[hybrid DFT (HSE06)] Ag1 Mg2 Y1 [F4̄3m, #216]: ΔHf = -0.20 eV per atom
[hybrid DFT (HSE06)] Al4 Ge2 Sc3 [P6̄2m, #189]: theoretical electronic band gap = 0.00 eV
[AM05] Sr2Zn4AlInSi2 [C2]: volume per atom = 19.9 Å^3/atom
[optB88-vdW] Hf1 Zn1 [P4/mmm, #123], in the TiZn lattice: in-plane ρ0 × λ (⊥ c) = 6.011 10⁻¹⁶ Ω m², out-of-plane (c-axis) ρλ product = 13.85 10⁻¹⁶ Ω m²
[PET-OMat-S (machine-learned potential)] Li1 Ni1 Rh1 Sc1 [F4̄3m, #216], in the ScRhNiZn lattice: lowest zone-centre optic mode frequency (negative when imaginary) = 137.5 cm^-1
[MS-B86bl] Cu2 Mg3 Rh1 [P4/mmm, #123]: average DOS within approximately ±0.2 eV of the Fermi level = 0.328 states/eV per atom
[DFT (PBEsol)] F6 Ni1 Pd1 [R3̄, #148]: volume per atom = 11.7 Å^3/atom
[hybrid DFT (HSE06)] In3BP4 [Pmm2]: ΔHf = -0.15 eV per atom